Simulation summary

According to DFT (r2SCAN), Cu$_2$SrS$_2$(100) (Pnma, no. 62) (terminated by S over 2 Sr and, on the other side, terminated by Cu over Cu and S) has an average surface energy of the two slab faces of 0.77 J/m^2, an occupied surface-state level above the bulk VBM of 0.66 eV and a mean tensile surface stress τ (in-plane average) of -0.1 N/m.
According to DFT (r2SCAN), cubic double perovskite GaSr$_2$SbO$_6$(100) (terminated by GaSbO$_4$ over Sr$_2$O$_2$ and, on the other side, terminated by Sr$_2$O$_2$ over GaSbO$_4$) has an average surface energy of the two slab faces of 1.32 J/m^2, an occupied surface-state level above the bulk VBM of 0.35 eV, an offset of the empty surface band minimum below the bulk CBM of 0.91 eV and a mean tensile surface stress τ (in-plane average) of 2.1 N/m.
According to DFT (r2SCAN), Sn$_4$Ir$_4$Sr$_3$(211) (I-43m, no. 217) (terminated by Sr (out of SrIrSn) over Sn and, on the other side, terminated by IrSn (out of SrIrSn) over 2 Ir) has an average surface energy of the two slab faces of 1.10 J/m^2 and a mean tensile surface stress τ (in-plane average) of 1.3 N/m.
At the r²SCAN+rVV10 level, Th3P4-type La$_3$Se$_4$(211) (terminated by Se over Se and La and, on the other side, terminated by Se over La) shows an average surface energy of the two slab faces of 0.80 J/m^2 and a mean tensile surface stress τ (in-plane average) of 0.7 N/m.
According to r²SCAN+rVV10, MnCuTe$_4$(001) (P2/m, no. 10) (terminated by Te over Cu and, on the other side, terminated by Te over Mn) has an average surface energy of the two slab faces of 0.47 J/m^2 and a mean tensile surface stress τ (in-plane average) of 0.1 N/m.
According to DFT (r2SCAN), InCuNiHf(111) (F-43m, no. 216) (terminated by half a plane of In over Ni and, on the other side, terminated by half a plane of In over Cu) has an average surface energy of the two slab faces of 1.87 J/m^2 and a mean tensile surface stress τ (in-plane average) of 2.1 N/m.
At the DFT (r2SCAN) level, the (311) surface of LiZnN (F-43m) (ending in Li over N and, on the other side, ending in Zn over N) shows an average surface energy of the two slab faces of 1.61 J/m^2 and a mean tensile surface stress τ (in-plane average) of -0.6 N/m.
At the DFT (r2SCAN) level, PdY$_2$(100) (Pnma, no. 62) (terminated by half a plane of Y over Y and, on the other side, terminated by half a plane of Y over Y and Pd) shows an average surface energy of the two slab faces of 1.22 J/m^2 and a mean tensile surface stress τ (in-plane average) of 1.8 N/m.
According to DFT (r2SCAN), AgPdSc$_2$(100) (P4/mmm, no. 123) (terminated by 2 Sc over PdAg and, on the other side, terminated by PdAg over 2 Sc) has an average surface energy of the two slab faces of 1.49 J/m^2 and a mean tensile surface stress τ (in-plane average) of 0.9 N/m.
According to DFT (r2SCAN), CdCu$_2$GeSe$_3$S(010) (Cm, no. 8) (terminated by half a plane of CuSe over CuSe and, on the other side, terminated by half a plane of CuSe over CdGeSeS) has an average surface energy of the two slab faces of 0.53 J/m^2 and a mean tensile surface stress τ (in-plane average) of 0.3 N/m.
According to r²SCAN+U, MoTiSr$_2$O$_6$(110) (C2/m, no. 12) (terminated by Ti over O and, on the other side, terminated by O over SrO) has an average surface energy of the two slab faces of 1.48 J/m^2, an occupied surface-state level above the bulk VBM of 0.42 eV and a mean tensile surface stress τ (in-plane average) of -1.6 N/m.
According to DFT (r2SCAN), the (101) surface of TbCr4Al8 (I4/mmm) (ending in TbCr2Al2 over Al and, on the other side, ending in Al over Al and Cr2Al2) has an average surface energy of the two slab faces of 1.64 J/m^2 and a mean tensile surface stress τ (in-plane average) of 0.3 N/m.
At the DFT (r2SCAN) level, Ga$_4$Ca$_3$(101) (Immm, no. 71) (terminated by Ca over Ga and, on the other side, terminated by Ca over Ca and Ga) shows an average surface energy of the two slab faces of 0.88 J/m^2 and a mean tensile surface stress τ (in-plane average) of -0.5 N/m.
According to DFT (r2SCAN), Pb$_2$Pd(110) (I4/mcm, no. 140) (terminated by 2 Pb over Pb and, on the other side, terminated by Pb over 2 Pd) has an average surface energy of the two slab faces of 0.49 J/m^2 and a mean tensile surface stress τ (in-plane average) of 1.0 N/m.
At the r²SCAN+rVV10 level, C$_{16}$H$_{26}$Cu$_2$N$_4$O$_{12}$(010) (P-1, no. 2) (terminated by H (out of H$_2$O) over 2 H (out of 6 H), C, H (out of H$_2$O), H, C, H (out of HO), C and CO$_2$ and, on the other side, terminated by H over O (out of HO), 2 H, HO (out of H$_2$O), 4 H (out of 6 H), C, HO (out of H$_2$O) and H) shows an average surface energy of the two slab faces of 0.16 J/m^2 and a mean tensile surface stress τ (in-plane average) of 0.1 N/m.
At the DFT (r2SCAN) level, zeta-Sn$_3$Cu$_{10}$(10-11) (P6$_3$/m, no. 176) (terminated by Sn over Cu and, on the other side, terminated by 2 Cu over Cu) shows an average surface energy of the two slab faces of 1.21 J/m^2 and a mean tensile surface stress τ (in-plane average) of 1.8 N/m.